DFT results

hydroxylated wurtzite ZnO(0001), with 5.6 bridging OH per nm², reaction O-H* + O-ZnMe* → (O)2Zn* + CH4 (later ligand exchange; following O-H* + ZnMe2 → O-ZnMe* + CH4; the grafted Zn is bonded to one O and one OH of the surface), 1.08 nm² cell by r²SCAN+rVV10 (remark: the polar slab has an unscreened field) → ZPE correction to Ea -0.10 eV
OsAl (Pm-3m), free-standing 2.97 nm thick (110) film, 14 atomic layers, 300 K, current along [1-10] by r2SCAN meta-GGA (remark: not checked against measurements) → ballistic conductance per unit width 37.1 G₀/nm, ballistic conductance per unit cross-sectional area 0.969 ×10¹⁵ S/m², (G_bal/A)/(G_bal/A)_bulk 0.714, (σ/τ)/(σ/τ)_bulk at equal constant τ 0.560
OsSi (Pm-3m), interstitial C next to a vacancy of Os by LAK + defect scattering theory (remark: not checked against measurements; spin-orbit coupling would change it) → dρ_0/dc (c → 0) 19.9 μΩ cm per at.%
β-Si3N4(0001) substrate with reactive-site densities of 6.0 NH2/nm² and 6.0 NH/nm², reaction N-H* + Cu(hfac)2 → N-Cu(hfac)* + Hhfac (first ligand exchange), 1.50 nm² cell by r²SCAN+rVV10 → Cu–N distance for the bond formed in the reaction, in the product 1.79 angstrom
Pd in place of one Ti atom 4.6 Å below the Si/Ti-terminated C54-TiSi2(131) surface, axes a < b < c by r²SCAN+rVV10 on rescaled rev-vdW-DF2 geometries (remark: the same calculation in rev-vdW-DF2 missed its lab check on pure metals) → reaction energy ΔE for host + Pd(s) → Pd-substituted host + Ti(s) 1.34 eV
amorphous Ga-Zn-O with Ga:Zn = 5:1, O atom (bonded to 2 Ga and 2 Zn; to 2 Ga and 1 Zn without the defect; 2.67 Å from the defect) at interstitial H (charge -1; as a hydroxyl; nearest metals Ga at 2.3 Å, Ga at 2.6 Å, Ga at 2.7 Å, Zn at 3.0 Å and Ga at 3.2 Å) by r2SCAN meta-GGA (remark: not checked against measurements; a learned potential made the glass; metals trap two of the electrons; includes a lasting rearrangement of the glass; without the cell's charged background, about 0.2 eV higher per unit of positive charge; with the core hole its sign may differ) → initial-state ΔBE(O 1s) vs. the O mean in the defect-free film -0.42 eV, initial-state O 1s core-level binding energy shift relative to the same atom in the defect-free structure 0.22 eV
amorphous In-Zn oxide (In:Zn = 5:1), O atom (neighbours In at 2.18 Å (which has 6 O), In at 2.18 Å (6 O), In at 2.39 Å (6 O), In at 2.50 Å (6 O)), defect-free, quenched sample 2, 1 eV broadening, energy scale calibrated to ZnO's measured peak by r²SCAN with a full core hole (remark: such values missed their lab check; a learned potential made the glass) → rising-edge energy at 0.25 Mb in the O K-edge absorption spectrum 531.20 eV, center of gravity of the O K-edge absorption from 528 to 548 eV 537.55 eV, E_peak (O K-edge XAS, peak 1 of 3) 533.2 eV, O K-edge absorption peak energy (2nd of 3 peaks) 536.3 eV, hν at O K-edge XAS peak 3 of 3 539.2 eV
bare p(2x2) Ge(100) slab with buckled Ge–Ge dimers, band of the rock of CH3 bonded to N (mixed with the antisymmetric N-C stretch of CH3 bonded to N; the 4th highest in wavenumber of 4 such; one mode per cell) at the reacting site after the step SiMe3(NMe2) → SiMe3* + NMe2*, 1.3 nm² cell by r²SCAN+rVV10 (remark: the product may have lower forms) → ν̃_harm 1066 cm^-1, vibrational wavenumber in the harmonic approximation with hydrogen exchanged for deuterium 828 cm^-1